DFT results

Q: What does r²SCAN give for triclinic ordered AgBSe1.5S0.5 (P1)?
A: The formation energy from the elements is -0.2 eV atom⁻¹.

Q: What does rVV10 give for tetragonal LiGaS2 (I-42d) (remark: doubtful: it includes the strain energy of another functional's geometry)?
A: The formation energy from the elements is -1.2 eV atom⁻¹.

Task: estimate the HSE06 result for PdPtAu2Cu2In2 (C222).
Answer: formation energy from the elements -0.3 eV atom⁻¹

Task: estimate the TM result for WNbC2 (R3m).
Answer: formation energy from the elements -0.3 eV atom⁻¹

Task: estimate the r2SCAN+D3(BJ) result for monoclinic ordered K1.5Na0.5CuAs (Pm).
Answer: formation energy from the elements -0.4 eV atom⁻¹

Task: estimate the TM result for B5P3AsSb (R3m) (remark: doubtful: it includes the strain energy of another functional's geometry).
Answer: formation energy from the elements -0.1 eV atom⁻¹

Q: What does rVV10 give for triclinic Al2Sn3SiO11 (P1)?
A: The formation energy from the elements is -2.1 eV atom⁻¹.

Task: estimate the rev-vdW-DF2 result for rhombohedral Pb3MgGeTe5 (R3m) (remark: doubtful: the cell isn't fully relaxed).
Answer: formation energy from the elements -0.5 eV atom⁻¹

Q: What does rev-vdW-DF2 give for monoclinic HfSnZrSe5Te (Cm) (remark: doubtful: it includes the strain energy of another functional's geometry)?
A: The formation energy from the elements is -0.9 eV atom⁻¹.

Q: What does r²SCAN give for tetragonal TiCu3Zn4 (P4/mmm)?
A: The formation energy from the elements is -0.1 eV atom⁻¹.

Task: estimate the SevenNet-0 (machine-learned potential) result for CaCdH2O2F2 (Pm).
Answer: formation energy from the elements -2.1 eV atom⁻¹

Q: What does PET-OMAD-S+D3(BJ) (machine-learned potential) give for monoclinic ordered Ba0.25Sr0.5Ca0.25Se (P2/m)?
A: The formation energy from the elements is -2.1 eV atom⁻¹.